First-principles data

1. MnSe (I-4m2): r2SCAN highest zone-centre vibration of the computed cell 214.4 cm⁻¹, largest spin moment on one atom 4.382 μB
2. monoclinic Te$_2$O$_2$SeS (Pm): HSE06+D3(BJ) highest zone-centre vibration of the computed cell 648.2 cm⁻¹
3. orthorhombic Cd$_2$ZnSe$_2$Te (Imm2): Stillinger-Weber (force field) highest zone-centre vibration of the computed cell 301.5 cm⁻¹
4. monoclinic KNa$_3$C$_4$N$_4$ (Pm): r2SCAN+D4 highest zone-centre vibration of the computed cell 2161 cm⁻¹, energy of mixing from KCN and NaCN in the Pnma structure 4.652 meV/atom
5. tetragonal Y$_2$CoPtB (P4/mmm): PET-OMat-S (machine-learned potential) highest zone-centre vibration of the computed cell 802.9 cm⁻¹
6. tetragonal Zr$_4$CoNi (I422): PET-OMat-S (machine-learned potential) highest zone-centre vibration of the computed cell 201.9 cm⁻¹, energy of mixing from Zr2Co and Zr2Ni in the I4/mcm structure 4.197 meV/atom
7. CsNaMnTe2 (I-4m2): r2SCAN highest zone-centre vibration of the computed cell 239.5 cm⁻¹, largest spin moment on one atom 4.653 μB
8. Y2GaN3 (Immm): PBEsol highest zone-centre vibration of the computed cell 601.5 cm⁻¹
9. BaMgAg (P4/nmm): PET-MAD-S 1.6 (machine-learned potential) highest zone-centre vibration of the computed cell 208.9 cm⁻¹
10. triclinic SiGe$_2$P$_3$ (P$\bar{1}$): r2SCAN+D3(BJ) highest zone-centre vibration of the computed cell 488.2 cm⁻¹, energy of mixing from SiP and GeP in the R-3m structure 1.000 meV/atom
11. CsTaF3 (Pm-3m), on the lattice of CsVF3: r2SCAN (remark: doubtful: the cells may be in different spin or electronic states, so their differences needn't come from the stated change) highest zone-centre vibration of the computed cell 482.8 cm⁻¹
12. trigonal yttrium oxyfluoride: r2SCAN highest zone-centre vibration of the computed cell 570.5 cm⁻¹
13. tetragonal LaFeMoC$_2$ (I$\bar{4}$m2): r2SCAN (remark: doubtful) highest zone-centre vibration of the computed cell 574.1 cm⁻¹
14. La2AlZn (Cmmm): PET-MAD-S 1.6 (machine-learned potential) highest zone-centre vibration of the computed cell 195.8 cm⁻¹
15. HfSnS4 (P2/m): r2SCAN+D3(BJ) highest zone-centre vibration of the computed cell 341.1 cm⁻¹
16. pyrite-type silica: PBEsol highest zone-centre vibration of the computed cell 805.5 cm⁻¹
17. HfPt5 (P2/m): MACE-MPA-0 (machine-learned potential) highest zone-centre vibration of the computed cell 171.8 cm⁻¹
18. monoclinic Hg$_4$SSe$_3$ (Pm): r2SCAN highest zone-centre vibration of the computed cell 242.4 cm⁻¹
19. tetragonal Zn$_2$SO (P$\bar{4}$m2): r2SCAN highest zone-centre vibration of the computed cell 433.7 cm⁻¹
20. beta-lead fluoride: optPBE-vdW highest zone-centre vibration of the computed cell 319.8 cm⁻¹
21. Ti3Ag5 (Amm2): SevenNet-l3i5 (machine-learned potential) highest zone-centre vibration of the computed cell 198.8 cm⁻¹, energy of mixing from Ti and Ag in the P63/mmc structure 69.48 meV/atom
22. BeCdHg3Te5 (P1): PBEsol highest zone-centre vibration of the computed cell 423.4 cm⁻¹, energy of mixing from BeCd4Te5 and BeHg4Te5 in the I-4 structure 1.421 meV/atom
23. monoclinic Si$_4$GeC$_3$ (Cm): PET-MAD-S 1.6 (machine-learned potential) highest zone-centre vibration of the computed cell 803.4 cm⁻¹, energy of mixing from SiGe and SiC in the C2/m structure 97.22 meV/atom
24. TaCoGe (F-43m): PBEsol highest zone-centre vibration of the computed cell 319.7 cm⁻¹
25. monoclinic Tl$_2$HSeBr (P2$_1$/m): MACE-MPA-0 (machine-learned potential) (remark: doubtful: it relaxed to a cell whose proportions differ from the given one's by over 8%) highest zone-centre vibration of the computed cell 2095 cm⁻¹
26. orthorhombic niobium pentoxide (Nb$_2$O$_5$) (Pmmn): r2SCAN+D3(BJ) highest zone-centre vibration of the computed cell 984.8 cm⁻¹
27. monoclinic Na$_5$LiO$_6$ (Cm): r2SCAN highest zone-centre vibration of the computed cell 861.4 cm⁻¹
28. cubic Sr$_2$IrNiO$_6$: r2SCAN highest zone-centre vibration of the computed cell 771.8 cm⁻¹, largest spin moment on one atom 1.781 μB
29. orthorhombic YNi$_4$Ge (Cmmm): PET-OMat-S (machine-learned potential) highest zone-centre vibration of the computed cell 306.4 cm⁻¹
30. orthorhombic BaAg$_2$SiSe$_2$S$_2$ (Fmm2): optB88-vdW highest zone-centre vibration of the computed cell 491.1 cm⁻¹
31. orthorhombic Cs$_2$SnBr$_3$ClI$_2$ (Fmm2): r2SCAN highest zone-centre vibration of the computed cell 264.0 cm⁻¹, energy of mixing from Cs2SnBr4I2 and Cs2SnCl4I2 in the I4/mmm structure 1.775 meV/atom
32. monoclinic NiCuAg$_2$ (C2/m): PET-OMat-S (machine-learned potential) highest zone-centre vibration of the computed cell 236.3 cm⁻¹, energy of mixing from NiCu3 and NiAg3 in the R-3m structure 92.06 meV/atom